Calculated properties

When a Ga atom (bonded to 4 O; 3.11 Å from the defect) at an O vacancy (charge 0; the missing O was bonded to 2 In and 1 Zn; nearest metals In at 1.8 Å, Zn at 2.1 Å, In at 2.5 Å, Ga at 3.1 Å and Ga at 3.6 Å) in InGaZnO4 in a low-density amorphous state at 5.24 g/cm³ is calculated with LAK on r2SCAN geometries (remark: such values missed their lab check; a learned potential made the glass), the nuclear quadrupole coupling constant C_Q of ⁷¹Ga is 15.8 MHz.